Q: What does phonons alone in r2SCAN, at 300 K give for tetragonal PbTh2ON [#119]?
A: The electron λ_mfp(300 K) is 6.9 nm.

Q: What does r2SCAN+rVV10 give for tetragonal Ca5SnSb2 [#140]?
A: The atomic volume is 30 Å3/atom.

Task: estimate the r²SCAN result for orthorhombic Rb2MgSiO4 [#36].
Answer: magnetization M 0.0 μB/atom

Task: estimate the r2SCAN+rVV10 result for tetragonal KTi2As2H [#123].
Answer: atomic volume 20 Å3/atom

Task: estimate the r²SCAN result for triclinic ordered CuAs1.5P0.5 [#2].
Answer: static dielectric constant ε0 18

Task: estimate the PBEsol, of the electrons alone, at long wavelengths result for RbKO [F-43m].
Answer: optical index n 1.843 and refractive index anisotropy (Δn) 0.000

Task: estimate the r2SCAN+rVV10 result for orthorhombic Ca3Sn2Ge3 [#63].
Answer: atomic volume 25 Å3/atom

Q: What does r²SCAN give for scheelite erbium orthovanadate?
A: The ion-clamped dielectric constant is 4.67, the min. optical phonon freq. is 117 cm⁻¹, the highest optical phonon frequency for q → 0 including the nonanalytic term is 920 cm⁻¹, the greatest of the three principal refractive indices is 2.20 and the largest principal Born effective charge of V is 4.63 e.

Task: estimate the r2SCAN+rVV10 result for monoclinic RbB2F7 [#8].
Answer: atomic volume 14 Å3/atom

Task: estimate the r²SCAN result for V2CrOs2Si [P-3m1].
Answer: atomic volume 13 Å3/atom

Task: estimate the r2SCAN+rVV10, from the Fermi surface result for hexagonal Li2IrPt [#187].
Answer: direction-averaged plasma frequency 6.95 eV

Q: What does r2SCAN+rVV10 give for tetragonal Hg2GeTe4 [#82] (remark: without LO-TO splitting)?
A: The highest Γ-point phonon frequency is 233 cm⁻¹.

Task: estimate the PBEsol, for the best-conducting or the mean polarisation result for orthorhombic CaCu4Al [#65] (wavelength: 800, thickness: 10).
Answer: lowest plasmon energy ħω_p (highest-conductivity or averaged polarization) 12.33 eV

Q: What does r2SCAN+rVV10 give for trigonal Pb2Sn2S3I2 [#164]?
A: The electron effective mass is 0.39 m_e.

Q: What does r²SCAN give for cubic Ta2TcOs [#225]?
A: The density is 16.98 g/cc, the energy above the convex hull of competing phases is 11 meV atom⁻¹, the cohesion energy is 8.06 eV/atom and the total DOS at the Fermi energy is 0.52 per eV per atom.

Task: estimate the r2SCAN+rVV10 result for tetragonal BaHfN2 [#129].
Answer: hot-electron cooling rate −dE/dt from polar LO-phonon emission 9.233 eV/ps, Fröhlich phonon emission time of a hot electron 6.3 fs, eff. mass of a hot conduction-band electron 0.391 m_e and 1/ε∞ − 1/ε_0 entering the cooling rate 0.1144